Calculated properties

Crystal, Case, Functional, Remark, "Core-level Cl 2p3/2 binding energy (from the vacuum level of the adsorbate-free surface, calibrated to one measured line) [eV]"
amorphous Al2O3 with 7.2 F per nm², "Cl atom (bonded to Al of the surface) of reacted BCl3 (split into BCl2 (on O) and Cl (on Al)), coverage 0.90 per nm²", HSE06 ΔSCF on r²SCAN+rVV10 geometries, "its lab check passed, but had no case like this; one small patch, and a learned potential made the glass; the surface is metastable, as it has a lower form; other products may be lower", 205.37
α-cristobalite SiO2 (101) with silanol number αOH = 4.9 nm⁻² (single silanols), "Cl atom (in C2H6ClSi; bonded to Si; accepting 2 H bonds from O) of the adsorbed product of the step O-H* + SiMe3Cl → O-SiMe2Cl* + CH4, 0.61 nm⁻² coverage", PBEsol ΔSCF on r²SCAN+rVV10 geometries, "its lab check passed, but had no case like this; the product may have lower forms", 205.87